the tetragonal NiF2 (101)/trigonal PbSb2O6 (11-20) interface was studied in r²SCAN+rVV10, where its work of separation equals 1.01 J/m^2, its shortest interatomic distance across the interface equals 2.00 Å and its dipole-induced potential shift at the interface equals 0.497 eV.

P-6m2 WN(0001) on I4/mcm TiSb2(110), fit 2 was studied in r²SCAN+rVV10, where its work of separation equals 3.87 J/m^2, its shortest interatomic distance across the interface equals 2.72 Å and its contact potential difference equals 0.596 eV.

Within r²SCAN+rVV10, Pmmn CuTe(001) on I-4 ZnIn2Te4(100) (remark: this method failed a lab check: work of separation) is found to have a work of separation of 0.180 J/m^2.

Within r²SCAN+rVV10, the cubic MgO (100)/cubic K3AuO (110) interface is found to have a work of separation of 0.403 J/m^2, a shortest interatomic distance across the interface of 2.07 Å and a dipole-induced potential shift at the interface of 2.91 eV.

the hexagonal ZnO (10-10)/tetragonal ZrO2 (001) interface was studied in r²SCAN+rVV10, where its work of separation equals 1.34 J/m^2, its shortest interatomic distance across the interface equals 1.95 Å and its dipole-induced potential shift at the interface equals -0.664 eV.

Within r²SCAN+rVV10, the hexagonal GdInO3 (11-20)/tetragonal CuGaSe2 (101) interface is found to have a work of separation of 0.644 J/m^2, a shortest interatomic distance across the interface of 1.85 Å and a dipole-induced potential shift at the interface of -0.765 eV.

Within r²SCAN+rVV10, the orthorhombic Pd2B (101)/hexagonal BaAl2O4 (10-10) interface (remark: this method failed a lab check: work of separation) is found to have a work of separation of 1.43 J/m^2.

Within r²SCAN+rVV10, the cubic KI (100)/hexagonal ZnO (10-10) interface is found to have a work of separation of 0.808 J/m^2, a shortest interatomic distance across the interface of 2.56 Å and a dipole-induced potential shift at the interface of -1.37 eV.

Fm-3m TiN(100) on Fm-3m LuN(100) was studied in r²SCAN+rVV10 (remark: this method failed a lab check: work of separation), where its work of separation equals 0.914 J/m^2.

Within r²SCAN+rVV10, I-42d CuGaS2(110) on Fm-3m CaF2(110) is found to have a work of separation of 0.771 J/m^2, a shortest interatomic distance across the interface of 1.91 Å and a dipole-induced potential shift at the interface of 2.01 eV.

Within r²SCAN+rVV10, the cubic VN (100)/cubic CoAl (100) interface, lattice match 3 is found to have a work of separation of 4.63 J/m^2, a shortest interatomic distance across the interface of 1.87 Å and a contact potential difference of -0.537 eV.

Within r²SCAN+rVV10, the monoclinic NbSe3 (10-1)/hexagonal NiAs (10-10) interface is found to have a work of separation of 0.419 J/m^2, a shortest interatomic distance across the interface of 2.55 Å and a contact potential difference of -0.341 eV.

Within r²SCAN+rVV10, the hexagonal C (0001)/cubic LaZn (110) interface is found to have a work of separation of 0.891 J/m^2, a shortest interatomic distance across the interface of 2.69 Å and a contact potential difference of 1.13 eV.

Within r²SCAN+rVV10, the tetragonal Ti5Te4 (100)/rhombohedral CaCO3 (10-11) interface (remark: this method failed a lab check: work of separation) is found to have a work of separation of 0.322 J/m^2.

Within r²SCAN+rVV10, CuZn (110) on top of LaAlO3 (10−14) (rhombohedral perovskite structure) (remark: this method failed a lab check: a work of adhesion's change between two substrates) is found to have a work of separation of 0.870 J/m^2, an effective work of adhesion min(W_sep, 2γ_metal) of 0.866 J/m^2 and a θ_c of 118 deg.

Within r²SCAN+rVV10, the cubic PdGa (100)/orthorhombic NiSi (001) interface is found to have a work of separation of 2.76 J/m^2, a shortest interatomic distance across the interface of 2.38 Å and a contact potential difference of 0.135 eV.